Task: estimate the PET-OMAD-S (machine-learned potential) result for an In-on-Li substitution (InLi) (next to 4 Ag and 4 Li) in BiPbAg₂Li₄ (space group No. 160) (site fraction 1/16).
Answer: substitution energy 0.88 eV

Q: What does PBE+D3(BJ) give for Sb substituting for Sn in SnGeO4 (space group Pmn21) (1 in 4) (remark: doubtful: it includes the strain energy of another functional's geometry)?
A: The substitution energy is 1.57 eV.

Task: estimate the DFT (PBE) result for a Bi-on-Ge substitution (BiGe) (site 1 of 3) in SnGe₃Si₂N₈ (space group No. 6) (site fraction 1/6).
Answer: substitution energy 4.15 eV

Task: estimate the LAK result for a Si-on-Al substitution (SiAl) (4-fold site) in Al₃ScC₃ (space group No. 194) (site fraction 1/18) (remark: doubtful: it includes the strain energy of another functional's geometry).
Answer: substitution energy 0.71 eV

Task: estimate the optB88-vdW result for a Mo-on-Ti substitution (MoTi) (site 1 of 2) in TiHfSi₃Ge (space group No. 8) (site fraction 1/4) (remark: doubtful: it includes the strain energy of another functional's geometry).
Answer: substitution energy 1.61 eV

Q: What does MACE-MPA-0 (machine-learned potential) give for a W substitutional (WTa) in Ta (space group No. 229) (site fraction 1/32)?
A: The substitution energy is -0.18 eV.

Q: What does vdW-DF-C09 give for a Br-on-Cl substitution (BrCl) in α-CsCl (site fraction 1/16) (remark: doubtful: it includes the strain energy of another functional's geometry)?
A: The substitution energy is 0.30 eV.

Q: What does rev-vdW-DF2 give for a Cl-on-Se substitution (ClSe) in MoWSeSTe₂ (space group No. 156) (site fraction 1/4)?
A: The substitution energy is 0.71 eV.

Q: What does r2SCAN meta-GGA give for I substituting for S (site 3 of 3) in Al2S3 (space group Cc) (1 in 18) (remark: doubtful: it includes the strain energy of another functional's geometry)?
A: The substitution energy is 2.80 eV.

Task: estimate the DFT (PBEsol) result for a F-on-N substitution (FN) (site 4 of 4) in Nb₅TaN₆ (space group No. 25) (site fraction 1/12) (remark: doubtful).
Answer: substitution energy 2.29 eV

Task: estimate the DFT (PBEsol) result for an O-on-N substitution (ON) (next to 6 Hf) in NbHf₃N₄ (space group No. 221) (site fraction 1/16).
Answer: substitution energy -0.98 eV

Task: estimate the r2SCAN meta-GGA result for a Br-on-S substitution (BrS) (3-fold site) in Chevrel-phase SnMo₆S₈ (site fraction 1/16).
Answer: substitution energy 0.19 eV

Task: estimate the PET-OMat-S (machine-learned potential) result for P substituting for C (site 2 of 2) in HfC (space group P63mc) (1 in 16) (remark: doubtful: it relaxed to a cell whose proportions differ from the given one's by over 8%).
Answer: substitution energy -0.13 eV

Q: What does PET-OMat-S (machine-learned potential) give for a Si-on-Al substitution (SiAl) (site 1 of 2) in AlScN₂ (space group No. 8) (site fraction 1/9)?
A: The substitution energy is 0.17 eV.

Q: What does DFT (PBEsol) give for a Bi-on-Sn substitution (BiSn) in kesterite SnNiCu₂Se₄ (site fraction 1/4)?
A: The substitution energy is 0.70 eV.

Task: estimate the DFT (PBE) result for a vanadium-on-Mo substitution in Cr₂MoSi₆ (space group No. 21) (site fraction 1/4).
Answer: substitution energy -0.18 eV

Q: What does vdW-DF-C09 give for a Pb-on-Al substitution (PbAl) (site 2 of 2) in Al₂GaInO₆ (space group No. 146) (site fraction 1/8) (remark: doubtful: it includes the strain energy of another functional's geometry)?
A: The substitution energy is 6.76 eV.

Q: What does SevenNet-l3i5 (machine-learned potential) give for Na substituting for Ca in Ca2Ge (space group I4/mmm) (under +1.5% of biaxial strain in the (001) plane, 1 in 16)?
A: The substitution energy is 0.80 eV.

Task: estimate the PET-OMAD-S (machine-learned potential) result for a Bi-on-Ge substitution (BiGe) in PdPtGeSi (space group No. 11) (site fraction 1/8).
Answer: substitution energy 1.34 eV

Task: estimate the MACE-MPA-0 (machine-learned potential) result for a Cu-on-Co substitution (CuCo) in C1b CoMnSb (site fraction 1/8).
Answer: substitution energy 0.41 eV

Task: estimate the DFT (PBEsol) result for Hf substituting for Zr in anatase-type ZrO2 (space group I41/amd) (1 in 18).
Answer: substitution energy -0.16 eV

Task: estimate the DFT (PBEsol) result for a Pt substitutional (PtRh) in face-centered cubic Rh (site fraction 1/27).
Answer: substitution energy -0.07 eV

Task: estimate the DFT-LDA result for a La-on-Th substitution (LaTh) in zircon-type ThSiO₄ (site fraction 1/8) (remark: doubtful: it includes the strain energy of another functional's geometry).
Answer: substitution energy 3.76 eV

Task: estimate the DFT-LDA result for an In-on-Ge substitution (InGe) (next to 2 Ge and 2 Si) in Ge₂Si₃ (space group No. 2) (site fraction 1/16) (remark: doubtful: it includes the strain energy of another functional's geometry).
Answer: substitution energy 0.81 eV

Q: What does rev-vdW-DF2 give for Mg substituting for Sb (next to 3 S and 3 Te) in GeSb2S2Te2 (space group R3m) (1 in 8)?
A: The substitution energy is -1.82 eV.

Task: estimate the MACE-MPA-0 (machine-learned potential) result for a Ga-on-Al substitution (GaAl) in AlIn₂ScO₆ (space group No. 146) (site fraction 1/4).
Answer: substitution energy 2.80 eV

Task: estimate the DFT-LDA result for a Bi-on-Zn substitution (BiZn) in SnZnLi₂Se₄ (space group No. 82) (site fraction 1/4) (remark: doubtful: it includes the strain energy of another functional's geometry).
Answer: substitution energy 1.92 eV

Task: estimate the r2SCAN+D3(BJ) result for a Br-on-S substitution (BrS) (site 1 of 4) in Mo₃S₄SeTe (space group No. 8) (site fraction 1/20).
Answer: substitution energy 1.68 eV

Q: What does DFT (PBE) give for a Bi-on-Zn substitution (BiZn) (site 3 of 3) in Zn₃Mg₂Te₅ (space group No. 8) (site fraction 1/9) (remark: doubtful: it includes the strain energy of another functional's geometry)?
A: The substitution energy is 1.95 eV.

Task: estimate the MACE-MPA-0 (machine-learned potential) result for a Hf-on-Ti substitution (HfTi) in a sheet of TiSe₂ (site fraction 1/12).
Answer: substitution energy -0.63 eV

Q: What does DFT (PBEsol) give for a Ge-on-In substitution (GeIn) (site 2 of 5) in In₅PAs₄ (space group No. 8) (site fraction 1/15) (remark: doubtful)?
A: The substitution energy is 0.82 eV.

Q: What does TPSS give for a Bi-on-Se substitution (BiSe) in HgMg₂S₂Se (space group No. 156) (site fraction 1/4) (remark: doubtful: it includes the strain energy of another functional's geometry)?
A: The substitution energy is 1.91 eV.